DFT results

[PET-OMat-S (machine-learned potential)] Sc4Pt2PdLi in R-3m (remark: without LO-TO splitting): highest-frequency Γ mode without LO–TO splitting = 364 cm-1
[PET-OMat-S (machine-learned potential)] Ti2MnRh2PdGa2 in #115 (remark: without LO-TO splitting): highest-frequency Γ mode without LO–TO splitting = 297 cm-1